InP in F-43m, Si on P's site at the intrinsic stacking fault on (111), charge -1
functional: r²SCAN (VASP)
remark: not checked against measurements; uncertain by about 0.005 eV from the potential step across the fault
segregation energy (on the site nearest the fault plane, negative if bound, from the side of the polar fault on which the guest's energy is lower): 0.029 eV
segregation energy (on the lowest site near the fault, negative if bound, from the side of the polar fault on which the guest's energy is lower): 0.007 eV

O-precovered Ru(0001) (0.25 ML, hcp sites, 2×2), surface Ru atom (bonded to 9 Ru, and to O of the adsorbate; 1.2 Å below the adsorbate-free surface's top heavy atom) beside intact adsorbed O2, coverage 0.99 × 10¹⁴ cm⁻²
functional: r²SCAN+rVV10
remark: at best metastable, as a reacted form is lower
shortest bond length Ru-Ru: 2.58 Å
longest bond length Ru-Ru: 2.72 Å
bond length Ru-O (to the adsorbate): 1.97 Å

dissociation step *CH3C(CH2)(CH3)N → *CH3C(CH3)N + *CH2 on the (110) facet of W
functional: RPBE//rev-vdW-DF2
activation barrier from the adsorbed reactant: 0.59 eV

α-quartz SiO2 in P3221, B on Si's site next to interstitial Cu, charge +1, spin 1/2, about C1 symmetry, nucleus: O with 2 Si at 1.65 to 1.66 Å, 2.44 Å from the atom with the most spin
functional: DD-PBE0 on HSE06 geometries
isotropic ¹⁷O hyperfine coupling a: -18.5 MHz
axial ¹⁷O hyperfine coupling b (A∥ = a + 2b): -4.57 MHz
quadrupole coupling eQVzz/h of ¹⁷O: -5.08 MHz
net spin on the atom (in its Voronoi cell): 0.022 electrons

gas-phase dissociative electron attachment e⁻ + AlH(NHtBu) → AlH⁻ + NHtBu
functional: r²SCAN-D4//ωB97X-D3(BJ)
remark: not checked against measurements
thermochemical threshold energy at 0 K: 2.55 eV

indium gallium zinc oxide in R3m, no. 160, Fe_Zn defect, ordered cell, q = +1, 5 unpaired spins, no phonon-electron scattering, isotropic average
functional: HSE06 (partly with r²SCAN force constants) + T-matrix and Boltzmann transport
remark: the same calculation in r2SCAN missed its lab check on dopants that give free carriers; the defect's scattering is probably a little low; leaves out scattering by the defect's spin or reorientation; the real, disordered material conducts heat much less well
lattice thermal conductivity at 300 K (1e17 defects/cm³): 25.4 W/(m K)
lattice thermal conductivity at 300 K (1e18 defects/cm³): 25.4 W/(m K)
lattice thermal conductivity at 300 K (1e19 defects/cm³): 25.3 W/(m K)
lattice thermal conductivity at 300 K (1e20 defects/cm³): 24.3 W/(m K)
lattice thermal conductivity at 300 K (1e21 defects/cm³): 19.4 W/(m K)

As-terminated GaAs(001) capped with Al2O3, O atom (bonded to 3 Al at 1.72 to 1.86 Å; 5.9 Å into the amorphous Al2O3 from the interface) in a stack
functional: r²SCAN ΔSCF on HSE06 geometries
remark: atoms' shifts narrowly missed their lab check; one small model of the interface
core-level O 1s binding-energy shift (relative to the mean line inside the amorphous Al2O3): -0.02 eV

clean CoSi2(111) with the surface stacking sequence Si/Co/Si, surface Co atom (bonded to 7 Si, and to Al of the adsorbate; 0.5 Å below the adsorbate-free surface's top heavy atom) beside reacted AlH3(NMe3) (split into C3H11AlN (on Co and Si) and H (on Co)), coverage 0.91 × 10¹⁴ cm⁻²
functional: PBEsol ΔSCF on r²SCAN+rVV10 geometries
remark: its lab check passed, but had no case like this; its calibration, in a metal, may not carry over; other products may be lower
core-level Co 2p3/2 binding energy (from the Fermi level, calibrated to one measured line): 778.68 eV

wurtzite Al0.75Sc0.25N:Hf with 18.8% cation-site substitution and 6.25% of cation sites vacant for charge compensation, cell and ions relaxed to zero stress, single Al24Sc12Hf9N48 SQS cell
functional: r²SCAN
remark: the same calculation in r2SCAN+rVV10 missed its lab check
electromechanical coupling kt²: 26.9 %

vacancy of Mo in free-standing monolayer MoS2 (2H) under 2% biaxial compression
functional: r²SCAN+rVV10
most stable charge with Fermi level in mid gap: 0.00 e

amorphous HfO2 with 6.7 OH per nm², reaction O-H* + Hf(MeCp)2Me2 → O-Hf(MeCp)2Me* + CH4 (Hf(MeCp)2Me2 = dimethylbis(methylcyclopentadienyl)hafnium) at a full inhibitor layer of bis(dimethylamino)dimethylsilane (bound by SiMe2(NMe2)2 + H* → SiC4H12N* + C2H7N; 1.7 per nm²), less one molecule per cell,, 1.19 nm² cell
functional: ωB97M-V//r²SCAN+rVV10
remark: not checked against measurements; one patch of a glass that a learned potential made
transition-state energy (relative to the separated reactants): -0.27 eV
activation barrier (from the adsorbed state): 1.17 eV
shift of the transition-state energy by the inhibitor (inhibited less uninhibited surface, each at its best site): 0.16 eV
reaction energy (from the separated reactants to the adsorbed products): -2.39 eV
reaction energy (from the separated reactants to the separated products): -2.09 eV

the gas-phase dissociation ScCl2(OMe)⁻ → ScCl(OMe)⁻ + Cl
functional: ωB97M-V//ωB97X-D3(BJ)
remark: not checked against measurements
dissociation energy at 0 K: 5.46 eV

AlHMe2 adsorbed on bare NiSi(010), in the setting Pnma, whose b is the shortest axis, associative (non-dissociative) adsorption at 0.89 nm⁻²
functional: r²SCAN+rVV10
remark: partly dissociated, with a bond stretched by over 18%; the thin slab distorts; the surface is metastable, as it has a lower form; at best metastable, as a reacted form is lower in r2SCAN+rVV10
deformation energy of the surface: 0.11 eV
deformation energy of the adsorbate: 1.58 eV
interaction energy of the deformed adsorbate and surface: -3.89 eV
nonlocal dispersion term of the adsorption energy: -0.32 eV

scission of AlBrI* into AlI* and Br* on γ-TiAl(110) terminated by Al
functional: rev-vdW-DF2
remark: this method missed its lab check
activation barrier from the adsorbed reactant: 0.30 eV

tetragonal (P42/nmc) ZrO2 with Si on 6.25% of the cation sites, clamped to the polar phase's (111) plane at -2% biaxial strain, in its own lowest orientation, one quasi-random Zr30Si2O64 cell
functional: GGA-PBEsol
remark: not checked against measurements
theoretical band gap (counting any defect levels): 4.05 eV

NbSi2 in P6422, (11-20) surface, outer planes as cut: Si2/Nb2Si2/NbSi2/Si2 at depths of 0.0/0.1/1.3/2.4 Å
functional: optB88-vdW//rev-vdW-DF2
remark: not checked against measurements
work function: 4.37 eV
measured: NbSi2 (P6222): work function 4.18 eV (298 K)